Calculated properties

[PBEsol ΔSCF on HSE06 geometries] SiO₂/Si(001) stack compressed biaxially by 1.5%, Si atom (bonded to 4 O at 1.61 to 1.62 Å; bonded to the added O; 4.7 Å into the amorphous SiO2 from the interface) at interstitial O (charge -1; spin moment 1 μB; 4.1 Å into the amorphous SiO2 from the interface) in a stack (remark: atoms' shifts narrowly missed their lab check; one small model of the interface; includes a wider rearrangement of the stack; atoms move off their sites; a lower structure may be missing; the frozen core made Si's shifts 12% too large in test molecules; includes this model's interface dipole; not converged with the cell's size): initial-state part of the Si 2p shift (relative to the mean line inside the Si without the defect) = 1.28 eV